Simulation summary

According to DFT (r2SCAN), LaNi6Al6 (Immm) has an occupation n_5d per La atom of 2.8, a centre of gravity of the occupied La 5d states with respect to the Fermi energy of -2.87 eV, an occupation n_4f per La atom of 0.2, a centre of gravity of the occupied La 4f states with respect to the Fermi energy of -1.97 eV, an occupation n_3d per Ni atom of 8.8 and a centre of gravity of the occupied Ni 3d states with respect to the Fermi energy of -2.10 eV.
According to DFT (r2SCAN), YbPd2Ge2 (I4/mmm) has an occupation n_5d per Yb atom of 1.7, a centre of gravity of the occupied Yb 5d states with respect to the Fermi energy of -3.99 eV, an occupation n_4f per Yb atom of 13.7, a centre of gravity of the occupied Yb 4f states with respect to the Fermi energy of -0.31 eV, an occupation n_4d per Pd atom of 9.3 and a centre of gravity of the occupied Pd 4d states with respect to the Fermi energy of -3.62 eV.
According to DFT (r2SCAN), Cs2NaFe(CN)6 (P21/c) has an occupation n_5p per Cs atom of 6.0, a centre of gravity of the occupied Cs 5p states with respect to the top of the valence band of -6.95 eV, an occupation n_3d per Fe atom of 6.6, a centre of gravity of the occupied Fe 3d states with respect to the top of the valence band of -2.22 eV, an occupation n_2p per C atom of 2.5 and a centre of gravity of the occupied C 2p states with respect to the top of the valence band of -3.43 eV.
According to DFT (r2SCAN), YPdPtAl (P-6m2) has an occupation n_3p per Al atom of 2.2 and a centre of gravity of the occupied Al 3p states with respect to the Fermi energy of -3.32 eV.
At the DFT (r2SCAN) level, Hf2CoRhSb2 (Pm) shows an occupation n_5d per Hf atom of 3.0, a centre of gravity of the occupied Hf 5d states with respect to the top of the valence band of -2.40 eV, an occupation n_3d per Co atom of 8.1, a centre of gravity of the occupied Co 3d states with respect to the top of the valence band of -1.49 eV, an occupation n_4d per Rh atom of 8.4 and a centre of gravity of the occupied Rh 4d states with respect to the top of the valence band of -2.95 eV.
According to DFT (r2SCAN), Ti4CuAu3 (P4mm) has an occupation n_3d per Ti atom of 2.9, a centre of gravity of the occupied Ti 3d states with respect to the Fermi energy of -1.49 eV, an occupation n_3d per Cu atom of 9.7, a centre of gravity of the occupied Cu 3d states with respect to the Fermi energy of -3.02 eV, an occupation n_5d per Au atom of 9.6 and a centre of gravity of the occupied Au 5d states with respect to the Fermi energy of -5.34 eV.
At the DFT (r2SCAN) level, CaIrAs (P213) shows an occupation n_5d per Ir atom of 8.3, a centre of gravity of the occupied Ir 5d states with respect to the Fermi energy of -2.59 eV, an occupation n_4s per As atom of 1.7, a centre of gravity of the occupied As 4s states with respect to the Fermi energy of -11.99 eV, an occupation n_4p per As atom of 3.9 and a centre of gravity of the occupied As 4p states with respect to the Fermi energy of -4.18 eV.
At the DFT (r2SCAN) level, HfPd3 (Pm-3m) shows an occupation n_5d per Hf atom of 2.7, a centre of gravity of the occupied Hf 5d states with respect to the Fermi energy of -4.34 eV, an occupation n_4d per Pd atom of 9.2 and a centre of gravity of the occupied Pd 4d states with respect to the Fermi energy of -4.35 eV.
According to DFT (r2SCAN), La3Al2Si4 (C2/m) has an occupation n_3p per Si atom of 2.8 and a centre of gravity of the occupied Si 3p states with respect to the Fermi energy of -3.20 eV.
According to DFT (r2SCAN), Y2Rh4Ga3 (Cmce) has an occupation n_4d per Y atom of 1.9, a centre of gravity of the occupied Y 4d states with respect to the Fermi energy of -2.67 eV, an occupation n_4d per Rh atom of 8.4, a centre of gravity of the occupied Rh 4d states with respect to the Fermi energy of -2.40 eV, an occupation n_4s per Ga atom of 1.1 and a centre of gravity of the occupied Ga 4s states with respect to the Fermi energy of -7.13 eV.
At the r²SCAN+rVV10 level, C16H9BCl4F2N2O (P-1) shows an occupation n_2p per O atom of 4.1, a centre of gravity of the occupied O 2p states with respect to the top of the valence band of -4.71 eV, an occupation n_2p per N atom of 3.5, a centre of gravity of the occupied N 2p states with respect to the top of the valence band of -6.12 eV, an occupation n_3p per Cl atom of 5.0 and a centre of gravity of the occupied Cl 3p states with respect to the top of the valence band of -4.01 eV.
According to r²SCAN+rVV10, SrCaRhSi (R3m) has an occupation n_4d per Rh atom of 8.7, a centre of gravity of the occupied Rh 4d states with respect to the Fermi energy of -2.71 eV, an occupation n_3p per Si atom of 3.3 and a centre of gravity of the occupied Si 3p states with respect to the Fermi energy of -2.88 eV.
At the DFT (r2SCAN) level, Ba3Ag4Al4 (I-43m) shows an occupation n_5p per Ba atom of 6.0, a centre of gravity of the occupied Ba 5p states with respect to the Fermi energy of -14.07 eV, an occupation n_4d per Ag atom of 9.8, a centre of gravity of the occupied Ag 4d states with respect to the Fermi energy of -5.32 eV, an occupation n_3p per Al atom of 2.8 and a centre of gravity of the occupied Al 3p states with respect to the Fermi energy of -2.52 eV.
At the DFT (r2SCAN) level, Ac3Ga5SiO14 (P3) shows an occupation n_5f per Ac atom of 0.4, a centre of gravity of the occupied Ac 5f states with respect to the top of the valence band of -2.15 eV, an occupation n_3p per Si atom of 0.9, a centre of gravity of the occupied Si 3p states with respect to the top of the valence band of -4.22 eV, an occupation n_2p per O atom of 4.9 and a centre of gravity of the occupied O 2p states with respect to the top of the valence band of -2.01 eV.
According to r²SCAN+rVV10, C4H10N14O3 (P-1) has an occupation n_2p per C atom of 2.2, a centre of gravity of the occupied C 2p states with respect to the top of the valence band of -5.94 eV, an occupation n_1s per H atom of 0.4, a centre of gravity of the occupied H 1s states with respect to the top of the valence band of -7.34 eV, an occupation n_2p per O atom of 4.2 and a centre of gravity of the occupied O 2p states with respect to the top of the valence band of -3.82 eV.
At the DFT (r2SCAN) level, YMn2Ga4 (I4/mmm) shows an occupation n_4d per Y atom of 2.3, a centre of gravity of the occupied Y 4d states with respect to the Fermi energy of -2.82 eV, an occupation n_3d per Mn atom of 5.7, a centre of gravity of the occupied Mn 3d states with respect to the Fermi energy of -2.57 eV, an occupation n_4s per Ga atom of 1.1 and a centre of gravity of the occupied Ga 4s states with respect to the Fermi energy of -7.09 eV.
At the DFT (r2SCAN) level, Dy5Ga3 (I4/mcm) shows an occupation n_5d per Dy atom of 2.0, a centre of gravity of the occupied Dy 5d states with respect to the Fermi energy of -1.61 eV, an occupation n_4s per Ga atom of 1.1, a centre of gravity of the occupied Ga 4s states with respect to the Fermi energy of -6.28 eV, an occupation n_4p per Ga atom of 2.5 and a centre of gravity of the occupied Ga 4p states with respect to the Fermi energy of -1.69 eV.
According to r²SCAN+rVV10, C12H16N2O3 (P-1) has an occupation n_2p per N atom of 3.6 and a centre of gravity of the occupied N 2p states with respect to the top of the valence band of -4.86 eV.
At the r²SCAN+rVV10 level, C31H32BrN3O3 (P1) shows an occupation n_2p per C atom of 2.8, a centre of gravity of the occupied C 2p states with respect to the top of the valence band of -4.98 eV, an occupation n_1s per H atom of 0.7, a centre of gravity of the occupied H 1s states with respect to the top of the valence band of -5.55 eV, an occupation n_2p per O atom of 4.4 and a centre of gravity of the occupied O 2p states with respect to the top of the valence band of -3.74 eV.
At the DFT (r2SCAN) level, TiNiB3 (Cmcm) shows an occupation n_3d per Ti atom of 2.9, a centre of gravity of the occupied Ti 3d states with respect to the Fermi energy of -3.33 eV, an occupation n_3d per Ni atom of 8.7, a centre of gravity of the occupied Ni 3d states with respect to the Fermi energy of -2.93 eV, an occupation n_2p per B atom of 2.6 and a centre of gravity of the occupied B 2p states with respect to the Fermi energy of -5.35 eV.
At the DFT (r2SCAN) level, Ti5Ir6Zn (Immm) shows an occupation n_3d per Ti atom of 2.8, a centre of gravity of the occupied Ti 3d states with respect to the Fermi energy of -2.99 eV, an occupation n_5d per Ir atom of 8.0, a centre of gravity of the occupied Ir 5d states with respect to the Fermi energy of -3.54 eV, an occupation n_3d per Zn atom of 9.9 and a centre of gravity of the occupied Zn 3d states with respect to the Fermi energy of -7.45 eV.
According to DFT (r2SCAN), NbNiGe2 (P4/nmm) has an occupation n_4d per Nb atom of 4.4, a centre of gravity of the occupied Nb 4d states with respect to the Fermi energy of -2.68 eV, an occupation n_3d per Ni atom of 8.9, a centre of gravity of the occupied Ni 3d states with respect to the Fermi energy of -2.30 eV, an occupation n_4s per Ge atom of 1.3 and a centre of gravity of the occupied Ge 4s states with respect to the Fermi energy of -9.41 eV.
At the DFT (r2SCAN) level, MgZrAs (P4/nmm) shows an occupation n_4d per Zr atom of 3.3, a centre of gravity of the occupied Zr 4d states with respect to the Fermi energy of -2.55 eV, an occupation n_4s per As atom of 1.6, a centre of gravity of the occupied As 4s states with respect to the Fermi energy of -11.94 eV, an occupation n_4p per As atom of 4.0 and a centre of gravity of the occupied As 4p states with respect to the Fermi energy of -4.13 eV.
At the r²SCAN+rVV10 level, Na3Bi2SbTe6 (C2/m) shows an occupation n_6s per Bi atom of 2.0, a centre of gravity of the occupied Bi 6s states with respect to the top of the valence band of -10.51 eV, an occupation n_6p per Bi atom of 2.5, an occupation n_5s per Sb atom of 2.0, a centre of gravity of the occupied Sb 5s states with respect to the top of the valence band of -8.29 eV and an occupation n_5p per Sb atom of 2.6.
At the DFT (r2SCAN) level, Fe2AlB2 (P4/mbm) shows an occupation n_3d per Fe atom of 6.9, a centre of gravity of the occupied Fe 3d states with respect to the Fermi energy of -2.73 eV, an occupation n_3p per Al atom of 2.1, a centre of gravity of the occupied Al 3p states with respect to the Fermi energy of -5.84 eV, an occupation n_2p per B atom of 2.7 and a centre of gravity of the occupied B 2p states with respect to the Fermi energy of -5.37 eV.
According to DFT (r2SCAN), Zr2CuAu (Pmma) has an occupation n_4d per Zr atom of 3.1, a centre of gravity of the occupied Zr 4d states with respect to the Fermi energy of -1.76 eV, an occupation n_3d per Cu atom of 9.7, a centre of gravity of the occupied Cu 3d states with respect to the Fermi energy of -3.11 eV, an occupation n_5d per Au atom of 9.5 and a centre of gravity of the occupied Au 5d states with respect to the Fermi energy of -5.45 eV.
According to DFT (r2SCAN), Sr2Ir2Ga2B (C2/m) has an occupation n_2p per B atom of 2.4 and a centre of gravity of the occupied B 2p states with respect to the Fermi energy of -3.29 eV.
According to DFT (r2SCAN), HfNb3Sn2C2 (P3m1) has an occupation n_5d per Hf atom of 3.0, a centre of gravity of the occupied Hf 5d states with respect to the Fermi energy of -3.42 eV, an occupation n_4d per Nb atom of 4.2, a centre of gravity of the occupied Nb 4d states with respect to the Fermi energy of -3.21 eV, an occupation n_5s per Sn atom of 1.4 and a centre of gravity of the occupied Sn 5s states with respect to the Fermi energy of -8.00 eV.
According to DFT (r2SCAN), Ba2LuOsO6 (Fm-3m) has an occupation n_5p per Ba atom of 5.9, a centre of gravity of the occupied Ba 5p states with respect to the top of the valence band of -12.11 eV, an occupation n_5d per Lu atom of 1.3, a centre of gravity of the occupied Lu 5d states with respect to the top of the valence band of -3.98 eV, an occupation n_4f per Lu atom of 14 and a centre of gravity of the occupied Lu 4f states with respect to the top of the valence band of -3.06 eV.
At the r²SCAN+rVV10 level, Ba2Cd2Sb3 (C2/m) shows an occupation n_5p per Sb atom of 4.6 and a centre of gravity of the occupied Sb 5p states with respect to the top of the valence band of -2.14 eV.
At the DFT (r2SCAN) level, Sc2Pt4Ga3 (C2/m) shows an occupation n_4p per Ga atom of 2.3 and a centre of gravity of the occupied Ga 4p states with respect to the Fermi energy of -3.81 eV.
At the DFT (r2SCAN) level, Pd8AuSe2 (Cm) shows an occupation n_4d per Pd atom of 9.3, a centre of gravity of the occupied Pd 4d states with respect to the Fermi energy of -2.59 eV, an occupation n_5d per Au atom of 9.8, a centre of gravity of the occupied Au 5d states with respect to the Fermi energy of -3.71 eV, an occupation n_4p per Se atom of 4.1 and a centre of gravity of the occupied Se 4p states with respect to the Fermi energy of -5.73 eV.